Calculated properties

| crystal | symmetry | case | functional | remark | electron band mass [m_e] |
|---|---|---|---|---|---|
| HfZr2TiS8 | Pm, monoclinic | - | r2SCAN+D3(BJ) | doubtful | 0.79 |
| Pb2Sn6Se5S3 | Cm, monoclinic | - | SOGGA | - | 0.19 |
| In3Ga3STe5 | Cm, monoclinic | - | r2SCAN+D3(BJ) | - | 0.40 |
| SnPtS4 | P2/m, monoclinic | - | TASK | - | 0.57 |
| AgSnInSe3 | Cmcm, orthorhombic | - | HISS | - | 0.25 |
| In6Ga2TeSe7 | Cm | - | r2SCAN+D4+SOC | - | 0.13 |
| RbZnP | P-6m2, hexagonal | - | HISS+SOC | - | 0.21 |
| Mo4S2TeSe5 | Pm | - | r2SCAN+rVV10+SOC | doubtful | 0.70 |
| CaCdI4 | C2/m | sheet, 1 layer | DFT-LDA | - | 0.50 |
| NaCaP | F-43m | - | r2SCAN meta-GGA | - | 0.66 |
| K2In2AsP | P-1, triclinic | - | r2SCAN+D3(BJ) | doubtful | 0.22 |
| KTlCl2 | Fm-3m, cubic | - | DFT (PBEsol) | - | 0.46 |
| Ra2MgF6 | I4/mmm, tetragonal | - | DFT (PBEsol) | - | 0.40 |
| Al3BNP3 | Cm, monoclinic | - | HSE06 hybrid DFT | - | 0.24 |
| CsKCd2Sb2 | P-3m1 | - | r2SCAN meta-GGA | - | 0.04 |
| Ba3SrCu2As2O2 | Pm, monoclinic | - | r2SCAN meta-GGA | doubtful | 0.87 |